DFT results

formula & method & remark & result \\
\hline
Fm-3m Pt(110) on F-43m ZnSe(110) & r²SCAN+rVV10 & this method failed a lab check: work of separation & separation work 2.09 J m-2 \\
fcc Al(100) on stannite Ag$_{2}$ZnSnS$_{4}$(001) & r²SCAN+rVV10 & this method failed a lab check: work of separation & separation work 1.05 J m-2 \\
Im-3m Ta(110) on I41/amd TiO2(101) & r²SCAN+rVV10 & this method failed a lab check: work of separation & separation work 2.29 J m-2 \\
tetragonal ZrH$_{2}$(101) on monoclinic HfS$_{3}$(001) & r²SCAN+rVV10 & this method failed a lab check: work of separation & separation work 1.29 J m-2 \\
cubic Ir(110) on cubic TaIr$_{3}$(110), coincidence cell 2 & r²SCAN+rVV10 & - & separation work 7.56 J m-2; d$_{min}$ (film–substrate) 2.74 Å; ΔΦ (film relative to the substrate) 0.944 eV \\
Pb(111) on a TaN(10$\bar{1}$1) (ε-TaN type) substrate & r²SCAN+rVV10 & - & ideal work of separation (W$_{sep}$) 1.45 J m-2; effective work of adhesion min(W$_{sep}$, 2γ_metal) 0.931 J m-2; Young contact angle θ$_{Y}$ 0 °; interfacial distance 2.09 Å \\
monoclinic Cu$_{2}$SiSe$_{3}$(010) on monoclinic SrNb$_{2}$O$_{6}$(010) & r²SCAN+rVV10 & - & separation work 0.682 J m-2; d$_{min}$ (film–substrate) 1.67 Å; interface dipole (ID) 1.00 eV \\
fcc Pt(110) on cubic Rb$_{3}$AuO(110) & r²SCAN+rVV10 & this method failed a lab check: work of separation & separation work 1.86 J m-2 \\
orthorhombic Sb$_{2}$Se$_{3}$(100) on cubic MgAl$_{2}$O$_{4}$(110) & r²SCAN+rVV10 & - & separation work 0.579 J m-2; d$_{min}$ (film–substrate) 2.20 Å; interface dipole (ID) -0.275 eV \\
cubic Ir(100) on orthorhombic LaScO$_{3}$(100) & r²SCAN+rVV10 & this method failed a lab check: work of separation & separation work 2.13 J m-2 \\
Im-3m Li(111) on Fm-3m DyH2(111) & r²SCAN+rVV10 & - & separation work 0.911 J m-2; d$_{min}$ (film–substrate) 1.78 Å; ΔΦ (film relative to the substrate) -0.0643 eV \\
Ru(0001) on HfO2(001) (tetragonal zirconia structure) & r²SCAN+rVV10 & this method failed a lab check: a work of adhesion's change between two substrates & ideal work of separation (W$_{sep}$) 1.56 J m-2; effective work of adhesion min(W$_{sep}$, 2γ_metal) 1.56 J m-2; Young contact angle θ$_{Y}$ 121 ° \\
trigonal HfS$_{2}$(0001) on trigonal CaMg$_{2}$Bi$_{2}$(0001) & r²SCAN+rVV10 & - & separation work 0.540 J m-2; d$_{min}$ (film–substrate) 2.62 Å; interface dipole (ID) 1.40 eV \\
tetragonal TlInSe$_{2}$(211) on rock-salt MgO(100) & r²SCAN+rVV10 & - & separation work 0.509 J m-2; d$_{min}$ (film–substrate) 2.22 Å; interface dipole (ID) 1.08 eV \\
rhombohedral Al$_{2}$O$_{3}$(01$\bar{1}$2) on tetragonal NiSi$_{3}$P$_{4}$(102) & r²SCAN+rVV10 & - & separation work 0.723 J m-2; d$_{min}$ (film–substrate) 1.63 Å; interface dipole (ID) -1.89 eV \\
cubic ZnSe(100) on tetragonal BiOBr(001) & r²SCAN+rVV10 & - & separation work 0.383 J m-2; d$_{min}$ (film–substrate) 3.02 Å; interface dipole (ID) 0.480 eV \\
P6/mmm BaAg5(11-21) on Pmn21 WTe2(001) & r²SCAN+rVV10 & - & separation work 0.818 J m-2; d$_{min}$ (film–substrate) 2.88 Å; ΔΦ (film relative to the substrate) -1.36 eV \\
wurtz-stannite Cu$_{2}$HgSiS$_{4}$(010) on rock-salt LiI(111) & r²SCAN+rVV10 & - & separation work 0.351 J m-2; d$_{min}$ (film–substrate) 2.49 Å; interface dipole (ID) 0.604 eV \\
tetragonal LaOF(100) on tetragonal CdSiAs$_{2}$(101) & r²SCAN+rVV10 & - & separation work 0.604 J m-2; d$_{min}$ (film–substrate) 2.19 Å; interface dipole (ID) -1.67 eV \\
P63/mmc MoSe2(0001) on Pnma GdScO3(110) & r²SCAN+rVV10 & - & separation work 0.411 J m-2; d$_{min}$ (film–substrate) 3.08 Å; interface dipole (ID) 0.341 eV \\
orthorhombic PbO(100) on trigonal CaMg$_{2}$Sb$_{2}$(0001), coincidence cell 2 & r²SCAN+rVV10 & - & separation work 0.340 J m-2; d$_{min}$ (film–substrate) 3.09 Å; interface dipole (ID) -0.358 eV \\
I4/mmm WSi2(101) on R-3m PdCoO2(01-12) & r²SCAN+rVV10 & - & separation work 2.25 J m-2; d$_{min}$ (film–substrate) 1.70 Å; ΔΦ (film relative to the substrate) 0.0609 eV \\
Fm-3m Al(111) on Pnma Ru2Si(010), fit 2 & r²SCAN+rVV10 & - & separation work 3.94 J m-2; d$_{min}$ (film–substrate) 2.41 Å; ΔΦ (film relative to the substrate) -0.745 eV \\
orthorhombic Hf$_{3}$AlN(021) on rhombohedral InBO$_{3}$(10$\bar{1}$1) & r²SCAN+rVV10 & this method failed a lab check: work of separation & separation work 3.11 J m-2 \\